Simulation summary

Q: What does DFT (r2SCAN) give for NaScS2 (R-3m)?
A: The bulk elastic modulus is 57 GPa.

Q: What does DFT (r2SCAN) give for ZrAlSi (No. 141)?
A: The bulk elastic modulus is 116 GPa.